* Al1 N3 Sc2 in Pmmn, orthorhombic, In_Sc defect (site 2 of 2), 1 out of 16: DFT (PBEsol) substitution energy E_sub 4.86 eV
* La3 Ni7 Pd2 in C2/m, monoclinic, Au_Pd defect, 1 out of 6: DFT (PBEsol) substitution energy E_sub 0.07 eV
* Ni1 Rh2 Ti1 in P4/mmm, tetragonal, Cu_Ni defect, 1 out of 8: DFT-LDA (remark: doubtful: it includes the strain energy of another functional's geometry) substitution energy E_sub 0.32 eV
* wolframite InTaO4 in P2/c, Co substituting for Ta, 1 in 4: r2SCAN meta-GGA substitution energy E_sub 9.48 eV
* rhombohedral silver fulminate (AgNCO), Zn_Ag defect, 1 out of 6: r2SCAN+D4 (remark: doubtful: it includes the strain energy of another functional's geometry) substitution energy E_sub 0.53 eV
* Mo1 Te4 Ti1 in P-3m1, trigonal, Se_Te defect (site 1 of 4), 1 out of 24: r2SCAN-L (remark: doubtful: it includes the strain energy of another functional's geometry) substitution energy E_sub -0.73 eV
* zirconium tritelluride in P2_1/m, monoclinic, Hf_Zr defect, 1 out of 8: r2SCAN+D3(BJ) substitution energy E_sub 0.41 eV
* ZrCuGeAs in P4/nmm, Ni substituting for Cu, 1 in 8: r2SCAN+rVV10 substitution energy E_sub -0.41 eV
* PdAu6Sn in P-6m2, Sb substituting for Sn, 1 in 6: PET-MAD-S 1.6 (machine-learned potential) substitution energy E_sub 0.51 eV
* As1 Ge1 La2 Ni2 in P-6m2, hexagonal, Si_Ge defect, 1 out of 4: r2SCAN+rVV10 (remark: doubtful: it includes the strain energy of another functional's geometry) substitution energy E_sub 0.07 eV
* Hf1 N1 Sc1 Zr2 in P2/m, monoclinic, W_Sc defect, 1 out of 6: DFT (PBEsol) substitution energy E_sub 0.52 eV
* Ca3 Ga9 Pt2 in C2/m, monoclinic, Mg_Ca defect (16-fold site), 1 out of 6: DFT (PBEsol) substitution energy E_sub 1.71 eV
* Cd6 S1 Te6 Zn1 in P1, triclinic, Cu_Cd defect (site 3 of 6), 1 out of 12: vdW-DF2 (remark: doubtful: it includes the strain energy of another functional's geometry) substitution energy E_sub 1.05 eV
* Ru1 Si1 Ti1 in Pnma, orthorhombic, Ge_Si defect, 1 out of 8: DFT (PBEsol) substitution energy E_sub 0.65 eV
* Hf2ZrAgN in P2/m, C substituting for N, 1 in 6: SevenNet-0 (machine-learned potential) substitution energy E_sub 1.84 eV
* Ag1 Pd6 Pt1 in P4/mmm, tetragonal, Fe_Pt defect, 1 out of 4: r2SCAN meta-GGA (remark: doubtful: the cells may be in different spin or electronic states, so their differences needn't come from the stated change) substitution energy E_sub -1.09 eV